Simulation summary

- In2GaAl5N8 [Cm]: PBEsol (remark: without LO-TO splitting) ω_max(Γ) 788 1/cm
- CaYAg2Sn2 [P-3m1]: PBEsol atomic volume 23.6 Å^3/atom